Calculated properties

bulk InP (F-43m) in which 1.56% of the indium sites are occupied by boron (impurity density 3.1×10²⁰ cm⁻³), uncharged dopants in a regular array, lattice held at its r2SCAN+rVV10 size and shape before doping, -43m symmetry at the dopant
functional: r²SCAN
remark: not checked against measurements
average B nearest-neighbor distance: 2.096 Å
B off-centering distance: 0.00 Å
mean undoped-host bond length at the substitution site: 2.549 Å